Computed values

When Ga on As's site next to O on As's site in zinc-blende GaAs in F-43m (charge +1, atom: As with 4 Ga at 2.48 to 2.58 Å, 3.6 Å from the defect) is calculated with HSE06 ΔSCF on r²SCAN geometries (remark: such values missed their lab check; the ground state's spin is unsure; one k-point can split like atoms by about 0.3 eV), the As 3d XPS chemical shift relative to the defect-free host is 0.35 eV.